Relaxed structures from a DFT study of interstitial B at the coincidence interface of tetragonal MoSi2(110) with Ru(0001)

They can include metastable forms and reference structures, such as a clean host or a free molecule. Learned potentials proposed many of the starting structures, and made any amorphous part.

A slab (BMo42Ru76Si84), relaxed in r2SCAN with the first 40 atoms held:
203
Lattice="11.2827 3.9183 0 2.2264 11.755 0 0 0 32.8" pbc="T T F"
Ru 11.174 4.045 12.641
Ru 4.517 6.763 12.632
Ru 7.718 11.385 12.621
Ru 8.414 4.146 12.697
Ru 5.794 4.339 12.726
Ru 3.049 4.601 12.699
Ru 10.044 6.391 12.733
Ru 10.327 11.201 12.713
Ru 9.198 13.716 12.724
Ru 4.152 2.087 12.823
Ru 1.459 2.294 12.751
Ru 1.868 7.049 12.75
Ru 11.603 8.72 12.773
Ru 8.821 8.961 12.766
Ru 7.291 6.722 12.864
Ru 6.128 9.218 12.923
Ru 3.401 9.275 12.852
Ru 4.854 11.588 12.882
Ru 11.992 13.379 12.906
Si 9.343 4.796 14.847
Si 4.746 4.825 14.857
Si 2.537 6.048 14.893
Si 11.501 6.079 14.883
Si 4.74 10 14.894
Si 9.266 10.03 14.899
Si 9.257 12.56 14.854
Si 2.491 0.957 14.975
Mo 2.497 3.477 15.039
Mo 4.809 7.426 15.013
Si 2.464 8.647 14.961
Si 7.117 8.63 14.982
Mo 2.495 11.251 15.018
Mo 6.958 11.342 15.02
Mo 11.532 11.267 15.026
Si 4.84 2.19 15.078
Mo 7.038 3.479 15.077
Si 7.064 5.976 15.079
Mo 9.29 7.379 15.06
Si 11.446 14.008 15.076
Si 11.501 8.676 15.174
Ru 1.372 0.729 6.511
Ru 5.635 2.796 6.507
Ru 2.915 2.999 6.505
Ru 9.909 4.867 6.518
Ru 7.189 5.071 6.51
Ru 4.447 5.258 6.515
Ru 1.715 5.476 6.505
Ru 11.454 7.127 6.506
Ru 8.716 7.33 6.509
Ru 5.991 7.542 6.511
Ru 3.256 7.749 6.511
Ru 10.263 9.6 6.507
Ru 7.521 9.809 6.509
Ru 4.792 10.016 6.5
Ru 2.057 10.22 6.51
Ru 11.8 11.878 6.505
Ru 9.079 12.08 6.518
Ru 6.332 12.277 6.51
Ru 10.61 14.334 6.508
Ru 4.211 2.101 8.541
Ru 1.479 2.312 8.54
Ru 11.229 3.955 8.535
Ru 8.477 4.163 8.547
Ru 5.771 4.367 8.541
Ru 3.005 4.572 8.527
Ru 10.03 6.458 8.531
Ru 7.293 6.657 8.547
Ru 4.568 6.859 8.534
Ru 1.827 7.06 8.541
Ru 11.568 8.707 8.527
Ru 8.835 8.914 8.539
Ru 6.091 9.121 8.54
Ru 3.371 9.335 8.532
Ru 10.39 11.171 8.528
Ru 7.628 11.384 8.539
Ru 4.909 11.585 8.538
Ru 11.926 13.449 8.547
Ru 9.183 13.671 8.54
Ru 1.383 0.717 10.646
Ru 2.902 2.999 10.631
Ru 9.895 4.87 10.579
Ru 4.45 5.242 10.569
Ru 8.72 7.341 10.646
Ru 3.259 7.77 10.639
Ru 7.504 9.788 10.649
Ru 11.8 11.869 10.638
Ru 9.089 12.091 10.573
Ru 5.611 2.781 10.662
Ru 7.18 5.116 10.667
Ru 1.713 5.489 10.664
Ru 11.46 7.13 10.671
Ru 5.987 7.553 10.669
Ru 10.257 9.593 10.675
Ru 4.789 10.015 10.658
Ru 2.063 10.216 10.676
Ru 6.318 12.282 10.669
Ru 10.644 14.311 10.664
Si 3.641 4.12 17.245
Si 8.166 4.116 17.25
Si 3.655 6.744 17.224
Si 5.893 8.04 17.25
Mo 3.635 9.337 17.249
Si 5.879 10.652 17.226
Si 10.405 10.654 17.244
Si 3.61 11.944 17.23
Si 12.65 11.949 17.247
Si 8.12 11.955 17.225
Mo 3.637 1.513 17.256
Si 1.382 2.815 17.254
Si 5.925 2.827 17.281
Mo 1.395 5.431 17.266
Mo 5.892 5.433 17.27
Mo 10.423 5.418 17.272
Si 8.167 6.733 17.268
Si 10.382 8.025 17.301
Mo 8.137 9.357 17.255
Mo 10.392 13.243 17.26
Si 12.666 14.566 17.258
Si 4.763 2.155 19.517
Mo 2.516 3.468 19.522
Mo 7.034 3.465 19.522
Si 4.778 4.781 19.529
Si 9.299 4.776 19.516
Si 2.507 6.077 19.534
Si 7.009 6.072 19.52
Si 11.533 6.069 19.513
Mo 4.762 7.384 19.524
Mo 9.278 7.386 19.526
Si 2.515 8.692 19.51
Si 7.024 8.699 19.513
Si 11.556 8.701 19.527
Si 4.745 9.987 19.507
Si 9.262 9.994 19.516
Mo 2.495 11.298 19.517
Mo 7.008 11.305 19.512
Mo 11.531 11.299 19.52
Si 4.757 12.612 19.514
Si 9.274 12.612 19.515
Si 11.51 13.902 19.509
Mo 3.651 1.505 21.773
Si 1.397 2.816 21.783
Si 5.911 2.82 21.781
Si 3.633 4.116 21.797
Si 8.152 4.116 21.784
Mo 1.389 5.427 21.792
Mo 5.893 5.424 21.786
Mo 10.414 5.427 21.77
Si 3.646 6.738 21.81
Si 8.155 6.733 21.783
Si 5.879 8.03 21.797
Si 10.404 8.034 21.782
Mo 3.627 9.342 21.779
Mo 8.148 9.34 21.767
Si 5.891 10.65 21.769
Si 10.412 10.653 21.777
Si 3.613 11.95 21.772
Si 8.134 11.949 21.768
Si 12.652 11.949 21.788
Mo 10.393 13.262 21.768
Si 12.652 14.57 21.772
Mo 2.509 3.445 24.037
Mo 7.031 3.47 24.024
Mo 9.281 7.381 24.011
Si 7.04 8.697 24.05
Si 4.742 9.997 24.049
Si 9.267 9.986 24.045
Mo 2.486 11.308 24.001
Mo 7.022 11.292 24.002
Mo 11.515 11.308 24.018
Si 4.762 12.603 24.044
Si 4.769 2.141 24.051
Si 4.764 4.788 24.096
Si 9.295 4.78 24.06
Si 2.496 6.072 24.148
Si 7.009 6.071 24.068
Si 11.526 6.066 24.061
Mo 4.774 7.397 24.06
Si 2.51 8.688 24.078
Si 11.554 8.696 24.054
Si 9.285 12.618 24.05
Si 11.507 13.911 24.056
Mo 3.662 1.445 26.192
Mo 10.405 5.429 26.214
Mo 8.185 9.336 26.208
Mo 3.632 9.363 26.204
Mo 10.395 13.277 26.209
Si 1.422 2.74 26.312
Si 5.933 2.812 26.29
Si 3.63 3.939 26.328
Si 8.098 4.136 26.302
Mo 1.346 5.412 26.274
Mo 5.829 5.42 26.253
Si 8.184 6.719 26.279
Si 5.983 8.127 26.319
Si 10.42 8.05 26.26
Si 5.928 10.651 26.267
Si 10.437 10.676 26.287
Si 3.59 11.941 26.267
Si 8.139 11.929 26.259
Si 12.659 11.91 26.303
Si 12.689 14.565 26.259
B 4.261 7.181 26.405
Si 3.58 5.813 27.657
